DFT results

We ran r2SCAN+rVV10 on amorphous In71Ga16Mg13 oxide (remark: a learned potential made the glass) and found that its high-frequency relative permittivity (ε_∞) is 4.28 and its static dielectric constant (electronic + ionic) is 15.8.

When amorphous Ta60Nb33Zr7 oxide is calculated with r2SCAN+rVV10 (remark: a learned potential made the glass), the high-frequency relative permittivity (ε_∞) is 4.40 and the static dielectric constant (electronic + ionic) is 20.6.

We ran r2SCAN+rVV10 on a-(HfO2)0.649(Y2O3)0.169(La2O3)0.122(Al2O3)0.061 (remark: a learned potential made the glass) and found that its high-frequency relative permittivity (ε_∞) is 4.13 and its static dielectric constant (electronic + ionic) is 21.2.

When a-Ge38As28Se34 (at.%) is calculated with r2SCAN+rVV10 (remark: a learned potential made the glass), the high-frequency relative permittivity (ε_∞) is 13.6 and the static dielectric constant (electronic + ionic) is 20.6.

We ran r2SCAN+rVV10 on amorphous As41Ge24Te27Se8 (remark: a learned potential made the glass) and found that its high-frequency relative permittivity (ε_∞) is 15.3 and its static dielectric constant (electronic + ionic) is 22.7.

When a-(HfO2)0.734(Sc2O3)0.146(Al2O3)0.12 is calculated with r2SCAN+rVV10 (remark: a learned potential made the glass), the high-frequency relative permittivity (ε_∞) is 4.09 and the static dielectric constant (electronic + ionic) is 16.8.

When a-(SnO2)0.484(In2O3)0.137(ZnO)0.273(Al2O3)0.106 is calculated with r2SCAN+rVV10 (remark: a learned potential made the glass), the high-frequency relative permittivity (ε_∞) is 4.03 and the static dielectric constant (electronic + ionic) is 13.8.

We ran r2SCAN+rVV10 on a-Al0.63Si0.37O0.674N0.674 (remark: a learned potential made the glass) and found that its high-frequency relative permittivity (ε_∞) is 3.46 and its static dielectric constant (electronic + ionic) is 9.22.

We ran r2SCAN+rVV10 on a-(GeO2)0.538(PbO)0.387(Al2O3)0.075 (remark: a learned potential made the glass) and found that its high-frequency relative permittivity (ε_∞) is 3.60 and its static dielectric constant (electronic + ionic) is 12.6.

When an amorphous solid of 5.0% Ga, 25.0% Ge, 70.0% Se by atoms is calculated with r2SCAN+rVV10 (remark: a learned potential made the glass), the high-frequency relative permittivity (ε_∞) is 6.18 and the static dielectric constant (electronic + ionic) is 8.82.

When amorphous As42S58 is calculated with r2SCAN+rVV10 (remark: a learned potential made the glass), the high-frequency relative permittivity (ε_∞) is 6.35 and the static dielectric constant (electronic + ionic) is 9.20.

When amorphous Hf31Ti27Zr27Y15 oxide is calculated with r2SCAN+rVV10 (remark: a learned potential made the glass), the high-frequency relative permittivity (ε_∞) is 4.66 and the static dielectric constant (electronic + ionic) is 24.8.

We ran r2SCAN+rVV10 on a-Si62N7O7H24 (at.%, 2.322 g/cc) (remark: a learned potential made the glass) and found that its high-frequency relative permittivity (ε_∞) is 10.9 and its static dielectric constant (electronic + ionic) is 13.1.

When amorphous Ge20Sb12Se68 is calculated with r2SCAN+rVV10 (remark: a learned potential made the glass), the high-frequency relative permittivity (ε_∞) is 7.31 and the static dielectric constant (electronic + ionic) is 12.6.

When a-B45N45H10 (2.559 g/cc) is calculated with r2SCAN+rVV10 (remark: a learned potential made the glass), the high-frequency relative permittivity (ε_∞) is 4.48 and the static dielectric constant (electronic + ionic) is 7.45.

When amorphous Sb35Ge7S50Se8 is calculated with r2SCAN+rVV10 (remark: a learned potential made the glass), the high-frequency relative permittivity (ε_∞) is 7.83 and the static dielectric constant (electronic + ionic) is 20.4.

We ran r2SCAN+rVV10 on amorphous Si58H42 at 1.881 g/cm³ (remark: a learned potential made the glass) and found that its high-frequency relative permittivity (ε_∞) is 8.57 and its static dielectric constant (electronic + ionic) is 10.2.

When a-(La2O3)0.457(HfO2)0.45(Al2O3)0.093 is calculated with r2SCAN+rVV10 (remark: a learned potential made the glass), the high-frequency relative permittivity (ε_∞) is 4.14 and the static dielectric constant (electronic + ionic) is 21.8.

We ran r2SCAN+rVV10 on a-(Al2O3)0.743(B2O3)0.095(Li2O)0.067(SiO2)0.095 (remark: a learned potential made the glass) and found that its high-frequency relative permittivity (ε_∞) is 2.67 and its static dielectric constant (electronic + ionic) is 7.82.

We ran r2SCAN+rVV10 on a-(TiO2)0.693(Nb2O5)0.242(La2O3)0.065 (remark: a learned potential made the glass) and found that its high-frequency relative permittivity (ε_∞) is 4.95 and its static dielectric constant (electronic + ionic) is 31.1.

We ran r2SCAN+rVV10 on amorphous Hf65Si35 oxynitride with 50% N (remark: a learned potential made the glass) and found that its high-frequency relative permittivity (ε_∞) is 5.00 and its static dielectric constant (electronic + ionic) is 18.5.

When a-(SiO2)0.75(Al2O3)0.25 is calculated with r2SCAN+rVV10 (remark: a learned potential made the glass), the high-frequency relative permittivity (ε_∞) is 2.30 and the static dielectric constant (electronic + ionic) is 4.93.

When a-(Al2O3)0.361(ZrO2)0.639 is calculated with r2SCAN+rVV10 (remark: a learned potential made the glass), the high-frequency relative permittivity (ε_∞) is 3.87 and the static dielectric constant (electronic + ionic) is 16.8.

We ran r2SCAN+rVV10 on a-(SiO2)0.659(La2O3)0.176(TiO2)0.165 (remark: a learned potential made the glass) and found that its high-frequency relative permittivity (ε_∞) is 3.17 and its static dielectric constant (electronic + ionic) is 12.8.